α-Al$_2$O$_3$, Tc$_{\mathrm{Al}}$ center, charge 0, spin 1, about C1 symmetry, nucleus: Tc with 6 O at 2.00 to 2.06 Å, part of the defect and with the most spin
functional: hybrid DFT (HSE06)
remark: not checked against measurements
quadrupole coupling constant C$_Q$ of ⁹⁹Tc: -56.9 MHz
EFG asymmetry (V$_{xx}$ − V$_{yy}$)/V$_{zz}$: 0.23

product-side complex in the gas-phase protolytic ligand exchange Ir(NH$_2$)F$_5$ + NH$_3$ → Ir(NH$_2$)$_2$F$_4$ + HF, multiplicity = 4
functional: ωB97M-V//ωB97X-D3(BJ)
remark: not checked against measurements; strong spin-orbit coupling is left out
enthalpy at 298 K with respect to the infinitely separated reactants: -124.4 kJ/mol

interstitial H near the interfaces of the Hf$_{0.5}$Zr$_{0.5}$O$_2$/SiO$_2$/Si(001) structure, 2.3 Å into amorphous Hf$_{0.5}$Zr$_{0.5}$O$_2$ from interface 2, the first SiO$_2$/Hf$_{0.5}$Zr$_{0.5}$O$_2$ interface, bonded to 1 O at charge +1 and to 2 Hf at charge -1
functional: HISS
remark: one site in one model; one charge is only metastable; the glass itself may hold the carrier; includes a wider rearrangement of the stack; the H stays a proton, with its electrons on the stack's own atoms; not converged with the cell's size; the same calculation in HSE06 missed its lab check
+1/0 trap level above the silicon valence band edge: 2.03 eV

CH$_3$O* → HCHO* + H* on Si/Ti-terminated Ti$_5$Si$_3$(0001)
functional: r2SCAN+rVV10//rev-vdW-DF2
remark: the same calculation in rev-vdW-DF2 missed its lab check; run without spin, with rev-vdW-DF2's change with spin added; the program warned about an electronic state
reaction barrier measured from the adsorbed reactant: 0.92 eV

CCC adsorbed on Al/Cu-terminated η2-CuAl(001) (axes b < c < a)
functional: rev-vdW-DF2
q$_{Bader}$(ads): -2.70 e
work function shift on adsorption at 1 adsorbate per 1.23 nm²: 0.26 eV
maximum harmonic vibrational wavenumber of the adsorbate: 1586 cm^-1

substitutional F on the O site in amorphous Ga-Zn-O (Ga:Zn = 1:5)
functional: DD-PBE0
remark: a learned potential made the glass; not checked against measurements
standard deviation over sites of the Fermi level, counted upwards from the conduction band minimum, at which the ion takes two electrons and parts into a neutral O vacancy and a distant ion (charge +1): 0.20 eV

bare monoclinic HfO2(-111), etch step *HfBr + HBr(g) → *HfBr-Br + H (on 1 O), where Br is shared with Hf (HBr splitting its H-Br bond; once the site has reacted with 1 HBr), 1.31 nm² cell
functional: r2SCAN+rVV10
remark: not checked against measurements; other bonds change too; the product isn't quite the equation's
energy of the product relative to the separated reactants: -1.03 eV

amorphous In-Ga-O with In:Ga = 2:1, In atom (neighbours O at 2.05, 2.08, 2.16, 2.22 and 2.24 Å; nearest metal Ga at 3.12 Å), defect-free, melt-quenched sample 5
functional: DFT (r2SCAN)
remark: not checked against measurements; a learned potential made the glass
In 1s binding energy shift in the initial-state approximation, relative to the In mean in the pristine film: 0.23 eV